Computed values

We ran r²SCAN+rVV10 on an N atom (in C10H29N4Ta; bonded to H, 2 C and Ta; donating an H bond to O; one of 2 alike) of reacted Ta(NtBu)(NMe2)3 (turned into C10H29N4Ta (with H2 from the slab, on O)) on α-cristobalite SiO2(101) with 4.9 single silanols per nm² (coverage 0.61 per nm²) (remark: other products may be lower) and found that its length of the N–H bond is 1.05 Å, its length of the N–C bond is 1.48 Å, its length of the N–Ta bond is 2.27 Å, its H-to-acceptor separation in the H bond donated to oxygen is 1.80 Å and its height z (z = 0 at the top heavy atom of the adsorbate-free surface) is 1.5 Å.

We ran r²SCAN+rVV10 on a surface N atom (bonded to H and Ta; 1.7 Å above the adsorbate-free surface's top heavy atom) beside reacted H2O (split into OH (on Ta) and H (on N)) on distorted form of the adsorbate-free c-TaN(100) surface (coverage = 0.65/nm2) (remark: the thin slab distorts; the surface is metastable, as it has a lower form; other products may be lower) and found that its length of the N–H bond is 1.01 Å and its length of the N–Ta bond is 1.76 Å.

We ran r²SCAN+rVV10 on a surface N atom (bonded to 2 H and Si, and to Ga of the adsorbate; donating an H bond to N; level with the adsorbate-free surface's top heavy atom) beside intact adsorbed GaMe3 on β-Si3N4(0001) surface with 6.0 NH2 and 6.0 NH groups per nm² (coverage = 0.67/nm2) and found that its length of the N–H bond is 1.02 Å, its length of the N–Si bond is 1.77 Å, its length of the N-Ga bond to the adsorbed species is 2.14 Å and its H-to-acceptor separation in the H bond donated to nitrogen is 2.06 Å.

When a surface N atom (bonded to H and 3 Ti, and to Ti of the adsorbate; 0.1 Å above the adsorbate-free surface's top heavy atom; one of 2 alike) beside the adsorbed product of the step N-H* + TiCl4 → N-TiCl3* + HCl on NH-terminated TiN(111) (1 ML of NH on the sites of the next N layer) (coverage = 1.08/nm2) is calculated with r²SCAN+rVV10 (remark: an idealized termination; the product may have lower forms), the length of the N–H bond is 1.02 Å, the shortest N-Ti bond distance is 2.06 Å, the longest N–Ti bond length is 2.15 Å and the length of the N-Ti bond to the adsorbed species is 2.21 Å.